First-principles data

According to r2SCAN+U, Mn2IrO6 in P42/mnm has a V/N of 10 Å³ per atom. According to DFT-r2SCAN, PbSc2Te3Se in Pnma has an E_f of -1.2 eV atom⁻¹. At the DFT-r2SCAN level, SrSc₄O₆ in C2/m shows a photon-energy span of the optically clear window above the lowest-lying plasmon mode of 3.13 eV, a photon-energy span of the hyperbolic band of 0.82 eV, a chroma of 69, a L* colour parameter of 72, an a* of 5 and a b* (yellowness/blueness) of 69. According to DFT-r2SCAN, AgCu₂Sc₃Se₆ in C2/m has a lattice thermal conductivity along the a axis at 300 K from the Boltzmann transport equation with r2SCAN of 0.98 W/(m K), a b-axis lattice thermal conductivity at 300 K from the Boltzmann transport equation with r2SCAN of 1.08 W/(m K), a κL along c at 300 K (r2SCAN-BTE) of 0.72 W/(m K), a r2SCAN BTE mean free path Λ50 at 50% thermal conductivity accumulation at 300 K of 6.1 nm, an isotopically pure average lattice thermal conductivity at 300 K (r2SCAN, BTE) of 0.93 W/(m K) and a relative weight of four-phonon processes in the scattering of heat-conducting phonons at 300 K (r2SCAN Boltzmann transport) of 19.0 %. According to r2SCAN+U, Mn₂PtO₆ in P4₂/mnm has a crystal density of 7.57 g/cm3 and an energy above the lowest-energy combination of other phases of 6 meV atom⁻¹. At the DFT-r2SCAN level, K₂RuSn₄ in I4/mcm (remark: the magnetic order is undecided) shows a largest local moment of 0.22 μB, a saturation magnetisation μ_0M_s of 0.02 T, a spin polarization ratio at the Fermi energy (absolute value) of 60 % and an E(lowest non-FM order) − E(FM) of 0.2 meV per magnetic atom. At the DFT-r2SCAN level, LiY₂Au₆ in I4/mmm shows a calculated bandgap energy of 0.0 eV. At the PBE0, of the electrons alone, at long wavelengths level, Ca₂ScNbSi₂O₁₀ in P-1 shows a birefringence δ of 0.106 and a refractive index of 1.841.